DFT results

Q: What does PBEsol give for F_O (next to 1 Nb and 2 V) in VNbO4 (Imm2) (with 6.25% fluorine)?
A: The net spin magnetization integrated over the cell is 8.762 μB and the maximum local spin moment is 1.686 μB.